Computed values

r2SCAN+rVV10 gives InN (101̄0) on Ba₂CaWO₆ (101), coincidence cell 3 a work of separation (WoS) of 1.32 J/m2, a shortest interatomic distance across the interface of 2.19 Å and an interface dipole potential of 2.84 eV.

r2SCAN+rVV10 predicts that C2/m TaTe2(20-1) on Fm-3m RbBr(100) has a shortest interatomic distance across the interface of 3.64 Å and an interface dipole potential of 0.308 eV.

r2SCAN+rVV10 predicts that Mo (100) on hexagonal GaN (101̄0) has a shortest interatomic distance across the interface of 2.08 Å and an interface dipole potential of -0.610 eV.

r2SCAN+rVV10 with HSE06 band edges predicts that the CaSe (100)/hexagonal CdS (101̄0) heterointerface has an Ev(CaSe) - Ev(CdS) of 0.359 eV and an Ec(CaSe) - Ec(CdS) of 1.01 eV.

r2SCAN+rVV10 gives Ti₅Al₂C₃ (0001) on SnO (001) (remark: this method failed a lab check: work of separation) a work of separation (WoS) of 1.93 J/m2.

r2SCAN+rVV10 with HSE06 band edges gives the NaBr (110)/SrAgP (101̄0) heterointerface an Ev(NaBr) - Ev(SrAgP) of -3.82 eV and an Ec(NaBr) - Ec(SrAgP) of 0.574 eV.

r2SCAN+rVV10 gives Pmn21 WTe2(001) on P63mc AlN(11-20), fit 3 (remark: this method failed a lab check: work of separation) a work of separation (WoS) of 0.346 J/m2.

r2SCAN+rVV10 with HSE06 band edges predicts that Fm-3m NaBr(110) on F-43m BeSe(110) has an Ev(NaBr) - Ev(BeSe) of -1.26 eV and an Ec(NaBr) - Ec(BeSe) of 0.743 eV.